At the DFT-PBEsol level, Cs2TlVSe4 in I-42m (at 1 GPa) shows an atomic volume of 32.3 A^3/atom.

At the r²SCAN+SOC level, Ta4W2Mo3 in P-3m1 shows an atomic volume of 16.6 A^3/atom.

At the DFT-HSE06 level, Zn2Hg2SeTe3 in P3m1 (-2.4% biaxial strain in the (10-10) plane) shows an atomic volume of 29.9 A^3/atom.

At the PET-OMat-S (machine-learned potential) level, MgY2Al in Immm shows an atomic volume of 24.9 A^3/atom.

At the DFT-r2SCAN level, rhombohedral HfS6Se2Sn3 in R-3m shows an atomic volume of 24.6 A^3/atom.

According to GFN1-xTB (tight binding), tetragonal beryllium telluride (BeTe) in P42/mnm has an atomic volume of 22.6 A^3/atom.

According to DFT (LDA), tetragonal AsLi2S4Tl in I-42m has an atomic volume of 20.6 A^3/atom.

At the r²SCAN+rVV10 level, trigonal SnTe4Ti in P3m1 ((0001) biaxial strain, ε = +1.5%) shows an atomic volume of 30.8 A^3/atom.